Computed values

Within r2SCAN+rVV10, AlInMnTe4 (I-4) is found to have a rms displacement along one axis at 0 K (Mn) of 0.052 Å, a rms displacement along one axis at 0 K (In) of 0.043 Å, a rms displacement along one axis at 0 K (Al) of 0.056 Å and a rms displacement along one axis at 0 K (Te) of 0.043 Å.